We ran evGW0@r²SCAN on ZrHf$_{3}$Se$_{4}$H$_{8}$ (space group R3m) and found that its computed E$_{g}$ is 1.41 eV. We ran HISS+SOC on the (11$\bar{2}$0) surface of GaBaGeH (space group P3m1) (film thickness 10.8 Å) and found that its computed E$_{g}$ is 1.03 eV. When Ag2ZnZrSe4 (space group Fmm2) is calculated with LDA, the computed E$_{g}$ is 0.84 eV. When V$_{2}$TaN (space group C2/m) is calculated with HSE06, the computed E$_{g}$ is 0.00 eV.